DFT results

We ran AM05 on Ta8MnMo (P-1, no. 2) (remark: doubtful: it includes the strain energy of another functional's geometry) and found that its energy of mixing from Ta4Mo and Ta4Mn in the I4/m structure is 6.282 meV/atom.